DFT results

Sn2Pb2S2TeSe [Pm], superlattice with 1/1 periodicity by PBE → mean Se–neighbor distance (6 nearest neighbors) 3.133 Å, mean Te–neighbor distance (6 nearest neighbors) 3.193 Å
PtMnTeSe [Pma2], superlattice with 2/2 periodicity by PBEsol → mean Se–neighbor distance (6 nearest neighbors) 2.640 Å